DFT results

When CsPbI3 (I4/mcm) (+3.6% uniaxial strain along [100]) is calculated with PBE+D3, the me* is 0.18 mₑ.

When In2Ga3AlN6 (Cm) is calculated with PBEsol, the me* is 0.14 mₑ.

When ScAlN2 (P4/mmm) (+0.8% biaxial strain in the (110) plane) is calculated with LDA, the me* is 0.18 mₑ.

We ran optB88-vdW on PbGe4Se3Te2 (R3m) (+2.4% biaxial strain in the (0001) plane, other dimensions held) and found that its me* is 0.24 mₑ.

When B2NP (Cm) is calculated with PBE, the me* is 0.47 mₑ.

When Lu4AlNbO10 (Cc) (-2.4% biaxial strain in the (100) plane) is calculated with PBE (remark: doubtful), the me* is 6.43 mₑ.

We ran PBE on Zn2InAl3O8 (Cm) (-4.5% biaxial strain in the (100) plane) and found that its me* is 0.31 mₑ.

We ran BLYP on alpha-Ga4GeO8 (C2/m) (at 3 GPa) and found that its me* is 0.23 mₑ.

When PbCdSe2 (Cm) is calculated with LDA, the me* is 0.19 mₑ.

When GeSiO4 (Fmmm) (at 8 GPa) is calculated with GLLB-SC, the me* is 0.63 mₑ.

We ran PBEsol on LiCd5O3F5 (R3m) (+0.5% biaxial strain in the (0001) plane) and found that its me* is 0.25 mₑ.

When HfSnO4 (Cmmm) is calculated with GLLB-SC, the me* is 0.37 mₑ.

We ran PBE on Sr4ZrHf3O12 (Pmmm) (at 2 GPa) and found that its me* is 0.49 mₑ.

When LiCaP (P-62m) (+1% biaxial strain in the (0001) plane) is calculated with LDA, the me* is 0.35 mₑ.

When perovskite KZnF3 (Pm-3m) (-1% uniaxial strain along [001]) is calculated with rSCAN, the me* is 0.46 mₑ.

When rock-salt LiCl (Fm-3m) (at 3 GPa) is calculated with LDA, the me* is 0.40 mₑ.